Computed values

## ScIn2CrO6 (space group No. 146), tin atom occupying an indium lattice site (site 2 of 2), 1-in-8 replacement
DFT (r2SCAN) results
largest spin moment on one atom: 2.571 μB

## CrRh2Sn (space group No. 139), neutral rhodium-on-tin antisite defect, 32-atom host supercell, chemical potentials taken from the elemental phases
SevenNet-0 (machine-learned potential) results
formation energy: 1.30 eV

## NbCo4Ag (space group No. 216)
DFT (PBEsol) results
calculated band gap: 0.00 eV

## WMo2Al8 (space group C2/m), (100) surface, 4.5 Å film
DFT (PBEsol) results
work function: 4.08 eV

## SrCa2LaIr (space group No. 10), rhodium atom occupying an iridium lattice site, 1-in-6 replacement
SevenNet-0 (machine-learned potential) results
substitution energy: -0.09 eV

## BaZnIn4(1 1 0) (space group No. 63), 4.5 Å thick film
HSE12s results
remark: doubtful: it includes the strain energy of another functional's geometry
surface energy: 0.57 J/m2

## In2Ga4As5Sb (space group C2), Te substituting for As (site 1 of 3), 1 in 10
DFT (r2SCAN) results
remark: doubtful
substitution energy: 0.70 eV

## Y4AgZn(1 0 1) (space group No. 123), 10.2 Å thick film
r²SCAN+rVV10 results
remark: doubtful: it includes the strain energy of another functional's geometry
surface energy: 1.47 J/m2

## Fe8CoPt5Ni2 (space group No. 2), pair in the far arrangement
DFT (PBEsol) results
remark: doubtful: the cell, or its vacuum, may be too small for this result
interaction energy of the pair (negative for attraction): 0.022 eV

## CaPtGe(0 0 1) (space group No. 14), 3.5 Å thick film
hybrid DFT (HSE06) results
work function: 3.57 eV

## Rb4I7Cl (space group No. 38)
DFT (PBEsol) results
hole mass (harmonic mean over directions): 0.919 m_e
highest zone-centre vibration of the computed cell: 238.8 cm⁻¹

## LaRh2CoB (space group No. 10), iron atom occupying a cobalt lattice site, 1-in-6 replacement
hybrid DFT (HSE06) results
remark: doubtful: the cells may differ in a second way, such as a distortion that only some of them made, so their differences needn't come from the stated change
density of states within about 0.4 eV of the Fermi level: 0.272 states/eV per atom
spin polarisation near the Fermi level: -9.04 %
net spin moment of the cell: 11.55 μB
largest spin moment on one atom: 2.615 μB

## Ge6SSe3Te2 (space group No. 156), neutral tellurium vacancy (site 2 of 2), 36-atom host supercell, chemical potentials taken from the elemental phases
DFT (PBEsol) results
formation energy: 2.19 eV

## ScSCl (space group No. 59)
TASK results
mean electron effective mass: 1.24 m_e

## Pt5Sn (space group Cmmm), (100) surface, 10.0 Å film
DFT (PBEsol) results
surface energy: 1.77 J/m2

## dimanganese nitride (Mn2N) (space group No. 162)
PBEsol+DMFT results
largest lasting moment of a d shell in the paramagnet: 2.592 μB
largest instantaneous moment of a d shell: 3.078 μB